{"formula": "Cu2YNaO4", "sg": "I4/mmm", "xc": "HSE06 hybrid DFT", "remark": "without spin-orbit coupling", "density-of-states mass of the holes in HSE06 [mₑ]": 5.19, "complexity factor of the holes in HSE06": 23.0, "hole mass in HSE06, in the lightest direction [mₑ]": 0.43, "least vertical distance from the holes' band to the next, near its edge, in HSE06 [eV]": 0.64, "assured complexity factor of the holes in HSE06": 23.0, "assured density-of-states mass of the holes in HSE06 [mₑ]": 5.19}
{"formula": "Ga2CaN2", "sg": "P-6m2", "xc": "HSE06 with spin-orbit coupling where it matters, at 300 K", "density-of-states mass of the holes in HSE06 [mₑ]": 1.12}
{"formula": "AlSi3C3N", "sg": "R3m", "xc": "HSE06 with spin-orbit coupling where it matters, at 300 K", "density-of-states mass of the holes in HSE06 [mₑ]": 2.63}